Simulation summary

Crystal; Space group; Functional; Result
ordered Sn₀.₅Si₀.₅F₃; C2/c, monoclinic; r2SCAN; "elastic constant C44 25.0 GPa; elastic constant C55 29.5 GPa; elastic constant C66 16.5 GPa; elastic constant C15 -8.1 GPa; elastic constant C25 13.2 GPa; elastic constant C35 7.4 GPa"
C4H8AsOPS2; P-1; r²SCAN+rVV10; "elastic constant C45 -1.9 GPa; elastic constant C46 2.6 GPa; elastic constant C56 3.0 GPa"
magnesium zinc chromium oxide (MgZn₂Cr₃O₈); R3̄m, rhombohedral; r²SCAN+U; "elastic constant C11 333 GPa; elastic constant C12 137 GPa; elastic constant C13 116 GPa; elastic constant C33 305 GPa; elastic constant C44 70.1 GPa; elastic constant C14 18.9 GPa"
Ba₄PdCuZn₂ intermetallic; P6̄m2, hexagonal; r²SCAN+rVV10; "elastic constant C11 29.6 GPa; elastic constant C12 19.6 GPa; elastic constant C13 9.4 GPa; elastic constant C33 19.0 GPa; elastic constant C44 3.9 GPa"
Ba3AlSb3; Cmce; r²SCAN+rVV10; "elastic constant C11 67.2 GPa; elastic constant C12 18.9 GPa; elastic constant C13 14.1 GPa; elastic constant C22 65.6 GPa; elastic constant C23 19.2 GPa; elastic constant C33 73.5 GPa"
lanthanum iridium bromide (La₃IrBr₃); I4₁32, cubic; r²SCAN+rVV10; "elastic constant C11 38.9 GPa; elastic constant C12 29.9 GPa; elastic constant C44 12.3 GPa"
magnesium hexafluoroantimonate; C2, monoclinic; r²SCAN+rVV10; "elastic constant C11 60.2 GPa; elastic constant C12 12.9 GPa; elastic constant C13 13.3 GPa; elastic constant C22 59.9 GPa; elastic constant C23 11.2 GPa; elastic constant C33 56.1 GPa"
C5H9NO2; P212121; r²SCAN+rVV10; "elastic constant C11 53.2 GPa; elastic constant C12 17.0 GPa; elastic constant C13 9.4 GPa; elastic constant C22 27.4 GPa; elastic constant C23 12.7 GPa; elastic constant C33 28.0 GPa"
nickel ultraphosphate; P1̄, triclinic; r²SCAN+U; "elastic constant C11 103 GPa; elastic constant C12 4.7 GPa; elastic constant C13 13.6 GPa; elastic constant C22 104 GPa; elastic constant C23 18.5 GPa; elastic constant C33 90.0 GPa"
MgZnGeO4; Imma; r2SCAN; "elastic constant C11 319 GPa; elastic constant C12 101 GPa; elastic constant C13 133 GPa; elastic constant C22 314 GPa; elastic constant C23 143 GPa; elastic constant C33 281 GPa"
Ti6In2O; C2/m; r2SCAN; elastic constant C46 -21.7 GPa
C₂₀H₁₇NO₈S₂; P1, triclinic; r²SCAN+rVV10; "elastic constant C44 5.8 GPa; elastic constant C55 4.5 GPa; elastic constant C66 2.7 GPa; elastic constant C14 0.0 GPa; elastic constant C15 -0.5 GPa; elastic constant C16 -0.1 GPa"